DFT results

Within DFT-PBEsol, Ir$_2$Si (012) (space group Pnma) is found to have a WF of 5.13 eV.
CsCl-type IrAl (110) was studied in DFT-PBEsol, where its WF equals 5.10 eV.